Formula	Symmetry	Theory	Mass of the electrons' large polaron [mₑ]
Cs3F4H2I	Amm2, orthorhombic	r2SCAN+rVV10, with polar phonons by Feynman's polaron	1.293